Simulation summary

r2SCAN+rVV10 run on amorphous SiO2 surface model (OH coverage = 4.1 nm⁻²), gain peak (mostly the antisymmetric Si-O stretch of O bonded to two Si) in the infrared difference spectrum (after less before, reacting groups only, field normal to the surface, 20 cm-1 line width) of the step O-H* + SiMe3(NC4H8) → O-SiMe2(NC4H8)* + CH4, 1.5 nm² per periodic cell (remark: such values missed their lab check in r2SCAN+rVV10; one small patch, and a learned potential made the glass; the product may have lower forms) finished: harmonic frequency = 1133 cm-1